r2SCAN with semicore states predicts that an O atom (bonded to 2 In and 1 Zn at 1.93 to 2.14 Å) in non-crystalline InGaZnO4 formed by cooling at 3 kelvin per picosecond (defect-free, quenched sample 5) (remark: such values missed their lab check; a learned potential made the glass) has a C_Q(¹⁷O) of 4.24 MHz.